PBE0-D3(BJ)//ωB97X-D3(BJ) run on an intermediate of the gas-phase ligand exchange RhHCl2 + BH3 → RhH2Cl + BH2Cl, triplet, with both the old and the new bonds, off the path (remark: not checked against measurements) finished: enthalpy at 298 K with respect to the infinitely separated reactants = -141.8 kJ/mol
LC-ωPBE-D3(BJ)/SMD//B3LYP-D4 run on OH⁻ attack on a WO2(OH)-OWO2OH cluster representing WO3 with W–O bond rupture in aqueous medium, explicit solvation by 3 extra waters, 1 molar etchant, hydrolytic mechanism (remark: this method missed its lab check; includes the metal's uptake of water; the metal may hold too few waters; forms with a further bridge, which can be much lower, were left out) finished: G_rel of the product complex (25 °C, reference: infinitely separated reactants) = -91.9 kJ/mol
r²SCAN+rVV10 run on amorphous H12Si108 (a-Si:H, 10 at.% H), reaction Si-H + NH3 → Si-NH2 + H2 of one molecule with one Si-H bond, at one 1.5 Å bond picked for a low transition state, with the attacked Si bonded to H at 1.50, Si at 2.35, Si at 2.36 and Si at 2.38 Å, and the leaving H to 1 Si, at the transition state (remark: a learned potential made the glass; other bonds change too; the highest of 2 saddles) finished: Bader charge on Si at the site of attack = 0.42 e, Bader effective charge of the departing H atom = -0.67 e, atoms-in-molecules (AIM) net charge of the molecule's nitrogen = -1.46 e, Bader charge on the transferred H atom = 0.49 e
harmonic transition-state theory on RPBE//rev-vdW-DF2 run on surface reaction CH3CH2OH_ads → CH3CH2O_ads + H_ads on Ru(0001) with 5.9 × 10¹⁴ cm⁻² of preadsorbed CH3, surface cell area 1.02 nm² (remark: the reactant is unbound in this method, so this means little) finished: log10 k_fwd (s⁻¹) at 200 °C = 5.9, log10 k_fwd (s⁻¹) at 300 °C = 7.1, log10 k_fwd (s⁻¹) at 400 °C = 7.9
r²SCAN-D4/SMD//B3LYP-D4 run on aqueous-phase rupture of the Ge–Si linkage in GeH(SiH3)(OH)-SiH3, a cluster mimicking SiGe, by HF2⁻ in the presence of NH4⁺, with 3 additional explicit waters, etchant as a preformed complex at 1 M, direct adduct-free alternative to the lowest pathway located (remark: this method missed its lab check; ωB97M-V's barriers for Ge and SiGe are far above those from measured etch rates) finished: Δ‡G at 25 °C (greatest increase from the reactants or any preceding local minimum) = 147.2 kJ/mol
DFT (PBEsol) run on (Sc + Sb)-doped rutile TiO2 (16-f.u. cell, Ti sites substituted with 1 Sc and 1 Sb), lowest-energy supercell configuration found, free of stress, orthorhombic Fmm2, axes of the undistorted rutile cell, a ≤ b (remark: the same calculation in r2SCAN+rVV10 missed its lab check; functionals disagree on whether it's polar; the cell is polar, so this may be a frozen ferroelectric's response; undoped rutile TiO2 comes out much too soft) finished: frequency of the soft mode polarized along a = 30 cm⁻¹, ω_soft (E ∥ b) = 30 cm⁻¹, soft-mode frequency (E ∥ c) = 84 cm⁻¹, soft-mode share of the a-axis lattice permittivity = 0.68, fractional soft-mode contribution to ε_ion along b = 0.68, fraction of the c-axis ionic permittivity due to the soft mode = 0.19
HSE06 ΔSCF on r²SCAN geometries run on monoclinic zirconia, Ti_Zr-C_O associate, charge +2, on the O site with 3 Zr at 2.05 to 2.16 Å, atom: Ti with 6 O at 1.95 to 2.34 Å and 1 C at 1.98 Å, part of the defect (remark: such values missed their lab check, which had only other elements) finished: Ti 2p binding energy minus that of titanium substituting for zirconium in charge state 0 = -1.53 eV
PBEsol ΔSCF on r²SCAN+rVV10 geometries run on uncovered (110) face of tantalum, C atom (in C6H14NSi; bonded to 3 H and C; one of 4 alike) of reacted SiH3(NiPr2) (split into C6H14NSi (on Ta) and 3 × H (on Ta)), areal coverage of 0.81 per square nanometer (remark: its lab check passed, but had no case like this; other products may be lower; the hole is probably overscreened in this small cell; a charge-transfer final state, so the main line may lie higher) finished: C 1s binding energy (referenced to the Fermi level, calibrated to one measured line) = 284.67 eV
DFT (r2SCAN) run on W at the Σ17 (410)[001] symmetric tilt grain boundary in fcc Cu, substituting for Cu 2.7 Å from the boundary plane, one solute atom per 0.79 nm² (remark: this method missed its lab check) finished: solute segregation energy, referenced to a substitutional site in bulk Cu (negative values favour segregation) = -0.25 eV
DFT (r2SCAN) run on 4H-silicon carbide, vacancy on the carbon sublattice next to substitutional vanadium on the silicon site, hh configuration (C at an h site, Si at an h site), magnetic moment 1 μB in charge state 0 and 0 μB in charge state -1 (remark: the spin is unsure; from an extrapolated curve; such barriers missed their lab check, and real ones can be far lower) finished: classical barrier to hole trapping by the defect in charge state -1, from configuration-coordinate curves = 0.47 eV
optB88-vdW//rev-vdW-DF2 run on reaction Zr(CH3CH(CH2)CH3)Cl3* + H* → ZrCl3* + CH3CH(CH3)CH3* on Al-terminated D023-ZrAl3(110) (remark: the same calculation in rev-vdW-DF2 missed its lab check) finished: Ea relative to separately adsorbed reactants = 0.77 eV
ωB97M-V//r²SCAN+rVV10 run on amorphous ZrF4 (a-ZrF4), reaction Zr(OCH3)3* + F* + CH3OH(g) → Zr(OCH3)4* + HF(g) at a top Zr atom (originally bonded to 6 F), 1.39 nm² surface cell (remark: not checked against measurements; a state may be metastable; one site of one small amorphous model) finished: reaction energy of ligand uptake = 0.66 eV
DFT (r2SCAN) run on amorphous indium gallium oxide with an atomic In:Ga ratio of 3:1, O atom (of a hydroxyl; neighbours In at 2.16 Å (which has 6 O), In at 2.24 Å (4 O); H at 0.973 Å; 0.97 Å from the defect) at interstitial H (charge -1; as a hydroxyl; nearest metals In at 2.5 Å, Ga at 2.7 Å, In at 2.8 Å, In at 2.8 Å and In at 3.1 Å) (remark: not checked against measurements; a learned potential made the glass; metals trap two of the electrons, and in HSE06 such forms are almost never as stable as charge +1; without the cell's charged background, about 0.2 eV higher per unit of positive charge; with the core hole its sign may differ) finished: initial-state O 1s core-level shift (CLS) from the mean O binding energy in the defect-free film = 0.17 eV, O 1s binding energy shift in the initial-state approximation, relative to the same atom without the defect = 0.14 eV
rev-vdW-DF2 run on bare NiAl(110) surface, ordered monolayer of the thiol C11H25NS (R-SH → RS* + ½ H2, R = 11-aminoundecyl), 2-molecule cell, 3.46 molecules/nm² (remark: this kind of calculation missed its lab check) finished: d_SAM (top uncoated-surface atom to top adsorbate atom, excl. H) = 10.8 Å
a mean-field microkinetic model on optB88-vdW//rev-vdW-DF2 (worse than guessing on published processes) run on two-step thermal ALD of TiSi2 (TiF4 → SiH2Cl2) on the Si-terminated (021) face of C49-TiSi2 (axis convention a < c < b), doses: 10 Pa for 2 s then 100 Pa for 10 s, with 5 s purges (remark: this model missed its lab check; some by-products' volatility is assumed; saturation is unsure, as dense layers rebuild the surface; self-limited growth; the amount may depend on the film's assumed reach) finished: net Si loading per cycle at T = 200 °C = 1.7 atoms/nm², net Ti loading per cycle at T = 200 °C = 0.88 atoms/nm², net Si loading per cycle at T = 300 °C = 1.7 atoms/nm², net Ti loading per cycle at T = 300 °C = 0.86 atoms/nm²
HISS run on rutile tin dioxide, Tc_Sn defect, net spin moment: 2 μB for charge +1, 3 μB for charge 0 (remark: such values missed their lab check) finished: vertical luminescence energy for conduction-band electron capture, initial defect charge +1 = 1.34 eV, E_abs for electron photoemission to the conduction band from q = 0 (vertical) = 3.29 eV, Eem^vert (h⁺ capture, initial q = 0) = 0.76 eV, vertical photoionisation energy for hole release from charge state +1 = 2.71 eV